Computed values

Formula & Symmetry & System & Method & Remark & Result \\
\hline
rhombohedral CuCd2MgO4 & R3m, rhombohedral & - & PBEsol & - & density of states within about 0.2 eV of the Fermi level 0.439 states/eV per atom; spin polarisation near the Fermi level -45.84 %; largest spin moment on one atom 0.302 μB \\
tetragonal Ni3Pt3CoPd & P-4m2, tetragonal & - & PBEsol & - & volume 12.8 Å³ per atom \\
orthorhombic TiO2 & Pnma, orthorhombic & +3% equibiaxial strain in (001) & PBE & - & longest distance from Ti to its first shell of neighbours 1.988 Å; strain normal to the (001) plane -4.755 % \\
orthorhombic ordered Si0.1Ge0.9 & Imm2, orthorhombic & - & PBE & - & energy of formation 0.01 eV per atom \\
tetragonal Be2Li2SiS & P4mm, tetragonal & - & RPBE & doubtful & mean electron mass 2.15 electron masses \\
tetragonal Sn3TiO8 & I-42m, tetragonal & - & vdW-DF-cx & - & hole mass (harmonic mean over directions) 1.736 m_e \\
ScInN2 & Cm & -3.6% uniaxial strain along [100] & PET-OMAD-S (machine-learned potential) & - & volume 11.7 Å³ per atom \\
orthorhombic ordered Au2S0.5Se0.5 & Amm2, orthorhombic & - & PBE0 & - & calculated smallest direct gap 1.713 eV \\